DFT results

With HSE06 on r²SCAN geometries, we obtain for an O atom (bonded to 1 Ga and 3 Zn; 3.49 Å from the defect) at interstitial H (charge -1; as a hydroxyl; nearest metals Ga at 2.5 Å, Zn at 2.5 Å, In at 3.0 Å, In at 3.0 Å and Ga at 3.0 Å) in amorphous In-Ga-Zn-O (In:Ga:Zn = 1:3:6) (remark: such values missed their lab check; a learned potential made the glass; it may ionize in a larger cell; metals trap two of the electrons, and in HSE06 such forms are almost never as stable as charge +1) a C_Q(¹⁷O) of -2.69 MHz. With DFT-r2SCAN, we obtain for an O atom (bonded to 3 Ga; 3.42 Å from the defect) at interstitial H (charge +1; as a hydroxyl; nearest metals Ga at 2.5 Å, Ga at 2.6 Å, In at 2.8 Å, Ga at 2.8 Å and Ga at 2.8 Å) in non-crystalline In-Ga oxide of metal composition In:Ga = 1:5 (remark: such values missed their lab check; a learned potential made the glass; includes a lasting rearrangement of the glass) a C_Q(¹⁷O) of 5.18 MHz and an electric field gradient asymmetry parameter of 0.34. With DFT-r2SCAN, we obtain for an O atom (bonded to 2 In and 2 Zn; 3.46 Å from the defect) at an O vacancy (charge 0; the missing O was bonded to 2 In and 2 Zn; nearest metals In at 1.7 Å, Zn at 2.1 Å, Zn at 2.4 Å, In at 2.6 Å and Zn at 3.2 Å) in non-crystalline In-Zn oxide of metal composition In:Zn = 1:2 (remark: such values missed their lab check; a learned potential made the glass; it may ionize in a larger cell) a C_Q(¹⁷O) of 1.67 MHz and an electric field gradient asymmetry parameter of 0.43. Calculations on an O atom (bonded to 3 In at 2.05 to 2.12 Å) in non-crystalline In-Ga oxide of metal composition In:Ga = 3:1 (pristine structure from quench run 5) with DFT-r2SCAN (remark: such values missed their lab check; a learned potential made the glass) yield a C_Q(¹⁷O) of 4.54 MHz and an electric field gradient asymmetry parameter of 0.41. Calculations on an O atom (bonded to 1 In and 3 Zn; 2.50 Å from the defect) at an O vacancy holding one H (charge -1; as H on metal; the missing O was bonded to 1 In, 1 Ga and 1 Zn; nearest metals Zn at 1.5 Å, Ga at 1.8 Å, In at 2.0 Å, Ga at 2.7 Å and Zn at 3.5 Å) in amorphous In-Ga-Zn oxide (In:Ga:Zn = 2:1:1) with LAK on r²SCAN geometries (remark: such values missed their lab check; a learned potential made the glass; the structure isn't a minimum in HSE06; it may ionize in a larger cell; metals trap two of the electrons, and in HSE06 such forms are almost never as stable as charge +1) yield a C_Q(¹⁷O) of -2.40 MHz. Calculations on an O atom (bonded to 1 In and 2 Ga; 2.67 Å from the defect) at an O vacancy with one H 2.3 Å away (charge -1; as H on metal; the missing O was bonded to 1 In and 3 Ga; the metals nearest to the vacant site are Ga at 1.6 Å, Ga at 1.7 Å, Ga at 2.3 Å, In at 2.7 Å and Ga at 3.3 Å) in non-crystalline In-Ga oxide of metal composition In:Ga = 1:2 with LAK on r²SCAN geometries (remark: such values missed their lab check; a learned potential made the glass; metals trap two of the electrons, and in HSE06 such forms are almost never as stable as charge +1; the sign means little, as η is near 1) yield a C_Q(¹⁷O) of -4.58 MHz. Calculations on an O atom (bonded to 2 In and 2 Zn; 2.86 Å from the defect) at an O vacancy with one H 2.1 Å away (charge -1; as H on metal; the missing O was bonded to 2 In, 1 Ga and 1 Zn; the metals nearest to the vacant site are In at 1.3 Å, In at 2.1 Å, Ga at 2.3 Å, Zn at 2.7 Å and Ga at 3.4 Å) in amorphous InGaZnO4 quenched at 3 K/ps with HSE06 on r²SCAN geometries (remark: such values missed their lab check; a learned potential made the glass; metals trap two of the electrons, and in HSE06 such forms are almost never as stable as charge +1) yield a C_Q(¹⁷O) of 3.31 MHz. Calculations on an O atom (bonded to 2 In and 2 Ga; to 2 In and 1 Ga without the defect; 2.73 Å from the defect) at interstitial H (charge -1; as H on metal; nearest metals Zn at 1.8 Å, In at 1.8 Å, In at 2.7 Å, Zn at 3.3 Å and Zn at 3.3 Å) in amorphous In-Ga-Zn-O (In:Ga:Zn = 3:2:1) with LAK on r²SCAN geometries (remark: such values missed their lab check; a learned potential made the glass; usually not the lowest form at this charge; the sign means little, as η is near 1) yield a C_Q(¹⁷O) of -2.63 MHz. With LAK on r²SCAN geometries, we obtain for an O atom (bonded to 4 In; 2.93 Å from the defect) at an O vacancy with one H 3.8 Å away (charge -1; as H on metal; the missing O was bonded to 3 In; the metals nearest to the vacant site are In at 1.8 Å, In at 1.9 Å, In at 2.2 Å, In at 3.5 Å and In at 3.5 Å) in In2O3 in the amorphous state (remark: such values missed their lab check; a learned potential made the glass; it may ionize in a larger cell; metals trap two of the electrons, and in HSE06 such forms are almost never as stable as charge +1) a C_Q(¹⁷O) of -1.05 MHz. Calculations on an O atom (bonded to 1 Ga and 3 Zn; 3.12 Å from the defect) at an O vacancy holding one H (charge +1; as H on metal; the missing O was bonded to 2 Ga and 1 Zn; nearest metals Ga at 1.7 Å, Ga at 1.7 Å, Zn at 2.6 Å, Ga at 3.5 Å and Zn at 3.5 Å) in amorphous In-Ga-Zn-O (In:Ga:Zn = 2:3:1) with LAK on r²SCAN geometries (remark: such values missed their lab check; a learned potential made the glass; includes a lasting rearrangement of the glass) yield a C_Q(¹⁷O) of 2.40 MHz. With HSE06 on r²SCAN geometries, we obtain for an O atom (bonded to 2 In and 1 Ga; 3.27 Å from the defect) at an O vacancy (charge 0; the missing O was bonded to 2 In and 1 Ga; nearest metals In at 1.7 Å, In at 1.9 Å, Ga at 2.0 Å, In at 3.6 Å and In at 3.8 Å) in amorphous In-Ga oxide (In:Ga = 2:1) (remark: such values missed their lab check; a learned potential made the glass) a C_Q(¹⁷O) of -2.31 MHz. Calculations on an O atom (bonded to 3 Zn; 2.85 Å from the defect) at an O vacancy holding one H (charge +1; as H on metal; the missing O was bonded to 2 In and 2 Zn; nearest metals Zn at 1.8 Å, In at 2.0 Å, In at 2.5 Å, Zn at 2.7 Å and In at 3.5 Å) in amorphous In-Ga-Zn-O (In:Ga:Zn = 2:1:3) with DFT-r2SCAN (remark: such values missed their lab check; a learned potential made the glass) yield a C_Q(¹⁷O) of -3.37 MHz and an electric field gradient asymmetry parameter of 0.89. Calculations on an O atom (bonded to 2 In and 2 Zn; 3.37 Å from the defect) at interstitial H (charge +1; as a hydroxyl; nearest metals In at 2.6 Å, Zn at 2.7 Å, In at 2.7 Å, Ga at 2.7 Å and In at 3.0 Å) in amorphous In-Ga-Zn-O (In:Ga:Zn = 2:1:2) with DFT-r2SCAN (remark: such values missed their lab check; a learned potential made the glass) yield a C_Q(¹⁷O) of -1.14 MHz and an electric field gradient asymmetry parameter of 0.52. With HSE06 on r²SCAN geometries, we obtain for an O atom (bonded to 3 Ga at 1.85 Å) in Ga2O3 in the amorphous state (pristine structure from quench run 6) (remark: such values missed their lab check; a learned potential made the glass) a C_Q(¹⁷O) of 5.84 MHz. Calculations on an O atom (bonded to 3 In and 1 Ga; 3.87 Å from the defect) at an O vacancy holding one H (charge +1; as H on metal; the missing O was bonded to 1 In and 2 Zn; nearest metals Zn at 1.9 Å, Zn at 2.0 Å, In at 2.1 Å, In at 3.3 Å and Ga at 3.4 Å) in amorphous In-Ga-Zn-O (In:Ga:Zn = 3:1:2) with LAK on r²SCAN geometries (remark: such values missed their lab check; a learned potential made the glass) yield a C_Q(¹⁷O) of -2.41 MHz. Calculations on an O atom (bonded to 2 Ga and 1 Zn at 1.86 to 1.89 Å) in non-crystalline Ga-Zn oxide of metal composition Ga:Zn = 1:2 (pristine structure from quench run 6) with HSE06 on r²SCAN geometries (remark: such values missed their lab check; a learned potential made the glass) yield a C_Q(¹⁷O) of 4.71 MHz. Calculations on an O atom (bonded to 2 In and 2 Zn; 3.45 Å from the defect) at interstitial H (charge -1; as a hydroxyl; nearest metals Zn at 2.3 Å, In at 2.6 Å, Ga at 2.8 Å, In at 2.9 Å and Zn at 3.0 Å) in amorphous In-Ga-Zn-O (In:Ga:Zn = 5:1:3) with DFT-r2SCAN (remark: such values missed their lab check; a learned potential made the glass; it may ionize in a larger cell; metals trap two of the electrons, and in HSE06 such forms are almost never as stable as charge +1; the sign means little, as η is near 1) yield a C_Q(¹⁷O) of 0.60 MHz and an electric field gradient asymmetry parameter of 0.95. Calculations on an O atom (bonded to 1 In and 3 Zn; 2.41 Å from the defect) at interstitial H (charge -1; as H on metal; nearest metals Zn at 1.6 Å, Zn at 1.6 Å, Zn at 2.6 Å, Zn at 2.7 Å and Zn at 2.9 Å) in non-crystalline In-Zn oxide of metal composition In:Zn = 1:5 with DFT-r2SCAN (remark: such values missed their lab check; a learned potential made the glass; the structure isn't a minimum in HSE06; usually not the lowest form at this charge; includes a lasting rearrangement of the glass) yield a C_Q(¹⁷O) of 5.63 MHz and an electric field gradient asymmetry parameter of 0.29. With LAK on r²SCAN geometries, we obtain for an O atom (bonded to 3 In and 1 Zn; 2.69 Å from the defect) at an O vacancy holding one H (charge +1; as H on metal; the missing O was bonded to 2 In and 2 Zn; nearest metals Zn at 1.8 Å, Zn at 2.0 Å, In at 2.1 Å, In at 3.0 Å and In at 3.7 Å) in amorphous In-Zn oxide (In:Zn = 2:1) (remark: such values missed their lab check; a learned potential made the glass; includes a lasting rearrangement of the glass) a C_Q(¹⁷O) of -1.45 MHz. Calculations on an O atom (bonded to 2 Ga and 1 Zn at 1.82 to 1.92 Å) in non-crystalline Ga-Zn oxide of metal composition Ga:Zn = 2:1 (pristine structure from quench run 4) with HSE06 on r²SCAN geometries (remark: such values missed their lab check; a learned potential made the glass) yield a C_Q(¹⁷O) of 4.66 MHz. With LAK on r²SCAN geometries, we obtain for an O atom (bonded to 3 Ga; 3.70 Å from the defect) at an O vacancy with one H 3.9 Å away (charge +1; as H on metal; the missing O was bonded to 3 Ga; the metals nearest to the vacant site are Ga at 1.8 Å, Ga at 2.1 Å, Ga at 2.4 Å, Ga at 2.9 Å and Ga at 3.2 Å) in non-crystalline Ga-Zn oxide of metal composition Ga:Zn = 5:1 (remark: such values missed their lab check; a learned potential made the glass) a C_Q(¹⁷O) of 5.89 MHz. With HSE06 on r²SCAN geometries, we obtain for an O atom (bonded to 1 Ga and 2 Zn; to 1 In, 1 Ga and 1 Zn without the defect; 2.75 Å from the defect) at an O vacancy holding one H (charge -1; as H on metal; the missing O was bonded to 2 In and 2 Zn; nearest metals Zn at 1.8 Å, In at 1.9 Å, In at 1.9 Å, Zn at 2.5 Å and Zn at 3.1 Å) in amorphous In-Ga-Zn oxide (In:Ga:Zn = 5:1:6) (remark: such values missed their lab check; a learned potential made the glass; the structure isn't a minimum in HSE06; metals trap two of the electrons, and in HSE06 such forms are almost never as stable as charge +1) a C_Q(¹⁷O) of 2.60 MHz. With DFT-r2SCAN, we obtain for an O atom (bonded to 2 In and 1 Ga; 2.40 Å from the defect) at an O vacancy with one H 2.9 Å away (charge -1; as H on metal; the missing O was bonded to 2 In, 1 Ga and 1 Zn; the metals nearest to the vacant site are Ga at 1.4 Å, In at 2.0 Å, In at 2.2 Å, Zn at 2.4 Å and Ga at 3.2 Å) in amorphous In-Ga-Zn-O (In:Ga:Zn = 3:1:1) (remark: such values missed their lab check; a learned potential made the glass; the structure isn't a minimum in HSE06; it may ionize in a larger cell; metals trap two of the electrons, and in HSE06 such forms are almost never as stable as charge +1) a C_Q(¹⁷O) of 5.55 MHz and an electric field gradient asymmetry parameter of 0.37. Calculations on an O atom (bonded to 1 In and 3 Zn at 1.95 to 2.29 Å) in amorphous In-Ga-Zn oxide (In:Ga:Zn = 1:1:4) (defect-free, quenched sample 5) with DFT-r2SCAN (remark: such values missed their lab check; a learned potential made the glass) yield a C_Q(¹⁷O) of -2.72 MHz and an electric field gradient asymmetry parameter of 0.22.